First-principles data

## NiRe$_{2}$O$_{8}$ (nickel rhenium oxide) (P$\bar{3}$m1, trigonal)
vdW-DF2 results
remark: doubtful: it includes the strain energy of another functional's geometry
formation energy: -1.78 eV/atom

## VWMoPd (I4mm)
r²SCAN+SOC results
remark: doubtful: it includes the strain energy of another functional's geometry
formation energy: -0.03 eV/atom

## YFeGe$_{2}$ (yttrium iron germanide) (R$\bar{3}$m, rhombohedral)
DFT-PBEsol results
remark: not the ground state
formation energy: -0.56 eV/atom

## W$_{4}$Mn$_{3}$Cr$_{5}$Ge$_{2}$Si$_{2}$ (Fmm2, orthorhombic)
r²SCAN+rVV10 results
formation energy: 0.05 eV/atom

## intermetallic Mg$_{4}$IrCu (P4/mmm, tetragonal)
DFT-r2SCAN results
formation energy: -0.20 eV/atom

## intermetallic RhCu$_{4}$Al$_{5}$ (P4/m, tetragonal)
PET-MAD-S 1.6 (machine-learned potential) results
formation energy: -0.41 eV/atom

## YNb$_{2}$B$_{6}$ (yttrium niobium boride) (P6/mmm, hexagonal)
DFT-PBEsol results
formation energy: -0.77 eV/atom

## intermetallic YScSn (P4/nmm, tetragonal)
r²SCAN+rVV10 results
remark: doubtful: it includes the strain energy of another functional's geometry
formation energy: -0.80 eV/atom

## intermetallic Fe$_{3}$Pd$_{5}$ (P4/mmm, tetragonal)
DFT-HSE06 results
remark: doubtful: it includes the strain energy of another functional's geometry
formation energy: -0.33 eV/atom

## intermetallic Ba$_{3}$Sr$_{2}$Pd (Immm, orthorhombic)
OFR2 results
remark: doubtful: it includes the strain energy of another functional's geometry
formation energy: -0.20 eV/atom

## ZrTi$_{3}$MoC$_{4}$ (zirconium titanium molybdenum carbide) (Cm, monoclinic)
MACE-MPA-0 (machine-learned potential) results
formation energy: -0.70 eV/atom

## Co$_{4}$V$_{2}$Si$_{3}$Ge (Amm2, orthorhombic)
DFT-r2SCAN results
formation energy: -0.18 eV/atom